Computed values

Formula; Symmetry; Method; Magnetic moment [μ_B/atom]
VO₂; Fd3̄m, no. 227; r2SCAN meta-GGA; 0.33